Simulation summary

r²SCAN predicts that Y3Si4 (#63) has a heat of formation of -0.8 eV atom⁻¹. r2SCAN+rVV10 gives IrAsSe (#31) a heat of formation of -0.6 eV atom⁻¹. r²SCAN predicts that ilmenite-type MgGeO3 has a heat of formation of -2.3 eV atom⁻¹. In the lab, MgGeO3 (phase not stated) shows a formation enthalpy of -1208.3 kJ/mol (298 K). r²SCAN gives ZrAuGa (#186) a heat of formation of -0.7 eV atom⁻¹. PBE0 predicts that ordered Ba0.5Ca0.5H2 (#11) has a heat of formation of -0.6 eV atom⁻¹. r2SCANh gives RbScTe2 (#166) a heat of formation of -1.5 eV atom⁻¹. r²SCAN predicts that Zn16(O2)2(OH)15F13 (P1) has a heat of formation of -1.7 eV atom⁻¹. HSE gives LiSr2IrO6 (#87) a heat of formation of -1.8 eV atom⁻¹.